Formula	Symmetry	Case	Method	Remark	Result
rhombohedral MgPt$_{3}$O$_{8}$	No. 166	-	r²SCAN+D3(BJ)	-	lattice parameter a 6.173 Å; unit-cell parameter c 12.74 Å
Rb2PdF3Cl	Amm2	neutral Cl vacancy, 28-atom cell, from the pure elements	DFT (PBEsol)	-	E$_{f}$ 2.61 eV
tetragonal Ti$_{2}$NiZn$_{5}$	No. 139	(1 0 0) face, d$_{slab}$ = 3.8 Å	DFT (PBEsol)	-	electron work function 4.07 eV
monoclinic HfTiMoSi$_{6}$	No. 3	tantalum incorporated on the titanium sublattice, sublattice concentration 1/4	optPBE-vdW	doubtful: it includes the strain energy of another functional's geometry	substitution energy E$_{sub}$ 0.30 eV
trigonal SnGeSSe$_{3}$	No. 156	-	r²SCAN+D3(BJ)	-	lattice parameter a 3.670 Å; unit-cell parameter c 24.41 Å
rhombohedral Pd$_{3}$NiGa$_{4}$	No. 146	zinc incorporated on the gallium sublattice (next to 6 Ga, 1 Ni and 6 Pd), Zn doping level: 12.5%	DFT (r2SCAN)	-	lattice parameter a 6.860 Å; unit-cell parameter c 8.319 Å; average of the 13 shortest interatomic distances from the doping site 2.766 Å; volume change per atom -0.284 %
orthorhombic ZnSnPAs	No. 24	lead incorporated on the tin sublattice, Pb doping level: 10%	hybrid DFT (HSE06)	-	calculated largest E$_{g}$ near the Fermi energy 0.997 eV; calculated occupied-unoccupied gap 0.997 eV
trigonal Zr$_{3}$RuAl$_{3}$Ge$_{2}$	No. 157	-	PBEsol+DMFT	-	largest persistent d-electron local moment in the paramagnet 0.000 μB; largest unscreened (instantaneous) d-shell local moment 1.424 μB
tetragonal Ir$_{2}$ZnAl	No. 123	neutral iridium vacancy defect, 32-site supercell, all Δμ = 0 relative to the elemental phases	DFT (PBEsol)	-	E$_{f}$ 1.65 eV
Zr5C4N	Immm	(010) surface, 7.0 Å film	r²SCAN+SOC	-	calculated energy gap 0.00 eV
tetragonal Ag$_{6}$SiSO$_{8}$	No. 141	niobium incorporated on the silver sublattice (5-fold site), sublattice concentration 1/12	MACE-MPA-0+D3(BJ) (machine-learned potential)	-	substitution energy E$_{sub}$ -1.81 eV
tetragonal Zr$_{3}$Au	No. 123	(1 1 0) face, d$_{slab}$ = 11.3 Å	hybrid DFT (HSE06)	-	electron work function 3.80 eV
tetragonal Ti$_{3}$NbRu$_{4}$	No. 123	-	DFT (r2SCAN)	-	near-Fermi-level density of states (DOS, window half-width ≈ 0.2 eV) 0.404 states/eV per atom
InAlPAs	Pmm2	(010) surface, 10.2 Å film	hybrid DFT (HSE06)	-	electron affinity 4.11 eV
monoclinic LiCaGaN$_{2}$	No. 14	phosphorus incorporated on the nitrogen sublattice (site 2 of 2), sublattice concentration 1/16	DFT (r2SCAN)	-	calculated largest E$_{g}$ near the Fermi energy 2.523 eV; calculated occupied-unoccupied gap 2.523 eV
cubic Ti$_{4}$Ni$_{2}$O	No. 227	sulfur incorporated on the oxygen sublattice, sublattice concentration 1/4	DFT (r2SCAN)	-	substitution energy E$_{sub}$ 3.96 eV